crystal  symmetry  system  theory  remark  result
rhombohedral CaSrPI  R3m, rhombohedral  -  GGA-PBEsol  -  elastic constant C13 19.76 GPa; elastic constant C33 52.28 GPa; elastic constant C44 19.62 GPa; Poisson's ratio (Hill average) 0.245; longitudinal speed of sound in a polycrystal 4.022 km/s; transverse speed of sound in a polycrystal 2.337 km/s
rhombohedral ordered PbS₀.₁₂₅Se₀.₃₇₅Te₀.₅  R-3m, rhombohedral  -  r²SCAN  -  lattice constant a 8.954 Å; lattice constant c 21.89 Å; density 7.986 g/cm³; mean distance to the nearest neighbour 3.115 Å
monoclinic ordered SrNiRuSi₁.₅Ge₀.₅  C2, monoclinic  +1.5% biaxial strain in the (001) plane  GGA-PBEsol  -  volume 18 Å³ per atom
rhombohedral potassium rhodium sulfide KRhS₂  R-3m, rhombohedral  -  r²SCAN  doubtful: the gap is so narrow that the bands may be inverted  hole mass (harmonic mean over directions) 1.409 m_e
fluorite-type platinum dialuminide  Fm-3m, cubic  -1.2% uniaxial strain along [111]  GGA-PBEsol  -  density of states within about 0.2 eV of the Fermi level 0.393 states/eV per atom; mean Fermi velocity 9.902 10⁵ m/s; energy relative to the unstrained cell 1.034 meV/atom; uniaxial stress, positive in tension -1.538 GPa
hexagonal Pt-Ni compound PtNi₅  P-6m2, hexagonal  +1.5% biaxial strain in the (0001) plane  MEAM (force field)  without LO-TO splitting  highest zone-center phonon 293 cm⁻¹
rhombohedral In₃BSbAs₃  R3m, rhombohedral  -  HSE  -  formation energy -0.1 eV per atom
tetragonal Ca-Mg-Cu compound CaMgCu  I4mm, tetragonal  -  r²SCAN  -  volume 22 Å³ per atom
hexagonal CdMg₂BN₃  P6₃/mmc, hexagonal  -  r²SCAN  doubtful: the gap is so narrow that the bands may be crossed or inverted  calculated band gap 0.1 eV
BaBi2O4  C2/m  at 1.5 GPa  r2SCAN+D3(BJ)-ATM  -  calculated band gap 3.0 eV
rhombohedral Sc₄HgAs₄Se  R3m, rhombohedral  -3% uniaxial strain along [11-20]  HSE  -  calculated band gap 2.0 eV
L12 AgPt₃  Pm-3m, cubic  +0.8% uniaxial strain along [001]  rVV10  doubtful  density of states within about 0.2 eV of the Fermi level 1.003 states/eV per atom
tetragonal Cr-Au-Pd compound CrAu₂Pd  P4/mmm, tetragonal  -  LDA+SOC  -  magnetic moment 1.0 μB per atom
orthorhombic W-Nb compound W₂Nb  Cmmm, orthorhombic  -  r²SCAN  -  density of states within about 0.2 eV of the Fermi level 0.417 states/eV per atom; Drude plasma energy (mean over directions) 7.325 eV; resistivity times mean free path, ρλ (mean over directions) 8.626 10⁻¹⁶ Ω m²
In3Al2P5  I-4m2  -  GGA-PBEsol  doubtful  mean electronic relative permittivity 9.959; long-wavelength refractive index (mean over directions) 3.156
triclinic BiSb₅O₈S  P1, triclinic  -  optPBE-vdW  -  hole mass (harmonic mean over directions) 1.255 m_e